At the DFT-r2SCAN level, Hf2Co2Ir2ZnAl (P-4m2) shows a density of states at the Fermi energy including spin-orbit interaction of 0.27 per eV per atom and a SOC-corrected cohesive energy of 5.60 eV atom⁻¹.